Calculations on Y2AuAs [Cmcm] with DFT-r2SCAN yield an Y–As nearest-neighbor distance of 2.82 Å and an Y–Au nearest-neighbor distance of 2.95 Å.
Calculations on monoclinic Hf₂CoGa₃ [Cm] with DFT-r2SCAN yield a Co–Ga nearest-neighbor distance of 2.36 Å, a Ga–Ga nearest-neighbor distance of 2.49 Å, a Hf–Co nearest-neighbor distance of 2.75 Å and a Hf–Ga nearest-neighbor distance of 2.81 Å.